Computed values

crystal, system, theory, remark, "base-10 logarithm of the per-site net rate in s⁻¹ at 150 °C, assuming no competing reactions", "base-10 logarithm of the per-site net rate in s⁻¹ at 250 °C, assuming no competing reactions", "base-10 logarithm of the per-site net rate in s⁻¹ at 350 °C, assuming no competing reactions", "base-10 logarithm of the per-site net rate in s⁻¹ at 450 °C, assuming no competing reactions"
methyl-functionalized amorphous SiO₂ (model of SiOCH) with 2.8 Si-CH₃/nm² and 1.4 OH/nm², "reaction HCOOH → O2CH* + H* (by O-H scission, opening one of the surface's Si-O bonds), 10 Pa gas pressure, 1.45 nm² cell", transition-state theory on ωB97M-V//r2SCAN+rVV10, "r2SCAN+rVV10 missed its lab check on sticking probabilities; one patch of a glass that a learned potential made; the product can fall back, so it assumes a further step that takes 1 s; the slab may have a lower form; with estimated vibrations", -17.9, -17.2, -16.8, -16.4